{"compound": "bare (111) face of copper", "system": "bis(ethylcyclopentadienyl)ruthenium adsorbed on a full inhibitor layer of HCOOH (bound by HCOOH → CHO2* + ½ H2; 6.7 per nm²), less one molecule per cell,, in-plane cell area 1.48 nm²", "method": "r2SCAN+rVV10", "minimum interatomic distance between Ru of the adsorbed molecule and H of the inhibitor layer [angstrom]": 2.84, "Ru height of the precursor above the pristine layer's top heavy atom [angstrom]": 3.3, "net Bader charge of the adsorbed molecule [e]": 0.03}
{"compound": "bare (0001) face of ruthenium", "system": "bis(ethylcyclopentadienyl)ruthenium adsorbed on a full inhibitor layer of ethanol (bound by EtOH → C2H5O* + ½ H2; 5.7 per nm²), in-plane cell area 1.57 nm²", "method": "r2SCAN+rVV10", "minimum interatomic distance between Ru of the adsorbed molecule and H of the inhibitor layer [angstrom]": 2.95, "Ru height of the precursor above the pristine layer's top heavy atom [angstrom]": 3.2, "net Bader charge of the adsorbed molecule [e]": 0.02}
{"compound": "amorphous SiO2 with 4.1 OH per nm²", "system": "RuO4 adsorbed on a full inhibitor layer of octylphosphonic acid (bound by OctPO3H2 + OH* → PC8H18O3* + H2O; 4.1 per nm²), 1.45 nm² cell", "method": "r2SCAN+rVV10", "remark": "one patch of a glass that a learned potential made; the slab has a lower form", "minimum interatomic distance between Ru of the adsorbed molecule and H of the inhibitor layer [angstrom]": 2.98, "Ru height of the precursor above the pristine layer's top heavy atom [angstrom]": -3.3, "net Bader charge of the adsorbed molecule [e]": -0.07}